First-principles data

gas-phase dissociative ionization e⁻ + AuMe(N2) → AuMe⁺ + N2 + 2 e⁻ by B2GP-PLYP-D3(BJ)//ωB97X-D3(BJ) (remark: not checked against measurements) → thermodynamic threshold (T = 0 K) 10.10 eV
gas-phase dissociative ionization e⁻ + GaMe(OiPr) → GaMe⁺ + OiPr + 2 e⁻ by r2SCAN-D4//ωB97X-D3(BJ) (remark: not checked against measurements) → thermodynamic threshold (T = 0 K) 10.16 eV